DFT results

Task: estimate the PET-OMat-S (machine-learned potential) result for Rh6Pt (space group C2/m).
Answer: lowest zone-centre optic mode frequency (negative when imaginary) 125.7 cm-1

Task: estimate the DFT-r2SCAN result for PuIn2 (space group P6/mmm) (remark: not the ground state; doubtful: it relaxed to a cell whose proportions differ from the given one's by over 8%).
Answer: lowest zone-centre optic mode frequency (negative when imaginary) 44.74 cm-1

Q: What does optB88-vdW give for antifluorite Mg₂Si (+1.6% uniaxial deformation along [111])?
A: The lowest zone-centre optic mode frequency (negative when imaginary) is 250.6 cm-1.

Task: estimate the MACE-MPA-0 (machine-learned potential) result for Na2HgSiSSe3 (space group Cm).
Answer: lowest zone-centre optic mode frequency (negative when imaginary) 37.71 cm-1

Q: What does DFT-PBEsol give for Pt₆Ru₂Cr (space group C2/m) (remark: not the ground state)?
A: The lowest zone-centre optic mode frequency (negative when imaginary) is 69.32 cm-1.

Q: What does MACE-MPA-0+D3(BJ) (machine-learned potential) give for InBi₃S₆ (space group R3m)?
A: The lowest zone-centre optic mode frequency (negative when imaginary) is 18.73 cm-1.

Q: What does SevenNet-0 (machine-learned potential) give for Hf3PbO (space group Cmcm)?
A: The lowest zone-centre optic mode frequency (negative when imaginary) is 49.23 cm-1.

Q: What does DFT-PBEsol give for Cs2KHfOF5 (space group I4mm)?
A: The lowest zone-centre optic mode frequency (negative when imaginary) is -28.47 cm-1.